SnGeSi2 (I-42d)
functional: r²SCAN
ΔHf: 0.10 eV atom⁻¹

Ca2ScGaO5 (Ima2)
functional: r²SCAN
ΔHf: -3.09 eV atom⁻¹

Rb3Mo2Cl9 (P63/mmc)
functional: r²SCAN+U+rVV10
ΔHf: -1.77 eV atom⁻¹

Sr4Sn3O10 (I4/mmm)
functional: r²SCAN
ΔHf: -2.53 eV atom⁻¹

CuInW2O8 (C2/c)
functional: r²SCAN
ΔHf: -2.00 eV atom⁻¹

Co3Ni5 (P2/m)
functional: r²SCAN
ΔHf: 0.00 eV atom⁻¹

NbWSe4 (Pm)
functional: r²SCAN+rVV10
ΔHf: -0.80 eV atom⁻¹

K2Cu5Te5 (Cmcm)
functional: r²SCAN
ΔHf: -0.44 eV atom⁻¹

GaOF (Pmn21)
functional: HSE06
ΔHf: -2.28 eV atom⁻¹

MgPd2Ag (I4/mmm)
functional: PBEsol
ΔHf: -0.44 eV atom⁻¹

Nb4PTe4 (Pbam)
functional: r²SCAN
ΔHf: -0.74 eV atom⁻¹

ThGe (Fm-3m)
functional: r²SCAN
ΔHf: -0.91 eV atom⁻¹

Ba16Ti7SnSe32 (Cm)
functional: HSEsol
ΔHf: -1.86 eV atom⁻¹

ScAsO3 (R3c)
functional: r²SCAN
ΔHf: -2.31 eV atom⁻¹

In8As7P (F-43m)
functional: r²SCAN+rVV10
ΔHf: -0.36 eV atom⁻¹

Sn5(BF4)F9 (P21/c)
functional: r²SCAN+rVV10
ΔHf: -2.60 eV atom⁻¹